First-principles data

Formula	Symmetry	Method	Remark	Electrical resistivity due to phonon scattering at 373 K, current along a [micro-ohm cm]	Electron-phonon resistivity at 373 K along [001] [micro-ohm cm]	ρ_ph,avg at 373 K (average over directions) [micro-ohm cm]
PtPb	P63/mmc	r²SCAN + Boltzmann transport	this method missed its lab check	16.9	35.2	20.5